Calculations on an O atom (bonded to 1 In, 1 Ga and 1 Zn; 3.44 Å from the defect) at an O vacancy (charge 0; the missing O was bonded to 1 Ga and 2 Zn; nearest metals Zn at 1.8 Å, Zn at 2.4 Å, Ga at 3.5 Å, Zn at 3.6 Å and Zn at 3.6 Å) in amorphous-phase InGaZnO4 with r2SCAN (remark: such values missed their lab check; a learned potential made the glass; it may ionize in a larger cell; includes a lasting rearrangement of the glass) yield a quadrupole coupling C_Q of ¹⁷O of 5.26 MHz and a field-gradient asymmetry η of 0.61.